{"formula": "a-InGaZnO₄ (low density, 5.24 g/cc)", "case": "H atom (of a hydroxyl; nearest O at 1.006 and 1.62 Å; its O has In at 2.12 Å (which has 4 O), In at 2.41 Å (6 O), In at 2.58 Å (5 O)) at an O vacancy holding two H (charge +2; as one H on metal and a hydroxyl; the missing O was bonded to 2 Ga and 1 Zn; nearest metals Ga at 1.9 Å, Ga at 1.9 Å, Zn at 2.6 Å, In at 3.6 Å and Ga at 3.8 Å)", "xc": "LAK on r²SCAN geometries", "remark": "such values missed their lab check, which had only other elements; a learned potential made the glass", "²H C_Q [MHz]": 0.178, "η (EFG)": 0.03}